orthorhombic CsMg2Cu2As3 [Pmmm], at 0.5 GPa; r²SCAN; density of states N(E) averaged over approximately E_F ± 0.2 eV 0.467 states/eV per atom
tetragonal RhNi [I41/amd]; r²SCAN; density of states N(E) averaged over approximately E_F ± 0.2 eV 1.559 states/eV per atom; average Fermi velocity 2.640 10⁵ m/s
rhombohedral molybdenum diselenide [R-3m]; rev-vdW-DF2; density of states N(E) averaged over approximately E_F ± 0.2 eV 0.352 states/eV per atom
tetragonal ordered In0.6Ga0.4Sb [P4/mmm]; r²SCAN; density of states N(E) averaged over approximately E_F ± 0.2 eV 0.469 states/eV per atom
tetragonal Hf5TaAg2 [P-4m2], -2.4% uniaxial strain along [001]; PBEsol; density of states N(E) averaged over approximately E_F ± 0.2 eV 0.944 states/eV per atom; E(ε) − E(0) 9.096 meV per atom; σ (uniaxial, tension positive) -6.327 GPa
tetragonal AgAl6Sn [P4/mmm]; PBEsol (remark: doubtful); density of states N(E) averaged over approximately E_F ± 0.2 eV 0.436 states/eV per atom
cubic ZrCo3 [Pm-3m], on the lattice of ZrIr3; LDA; density of states N(E) averaged over approximately E_F ± 0.2 eV 1.456 states/eV per atom; average Fermi velocity 2.027 10⁵ m/s; electron spin polarization in an energy window around E_F -90.15 %; maximum site-projected spin moment 1.068 μB
ZrTiIr6 [Fm-3m], +0.8% uniaxial strain along [001]; PBEsol; density of states N(E) averaged over approximately E_F ± 0.2 eV 0.723 states/eV per atom; E(ε) − E(0) 0.761 meV per atom; σ (uniaxial, tension positive) 2.234 GPa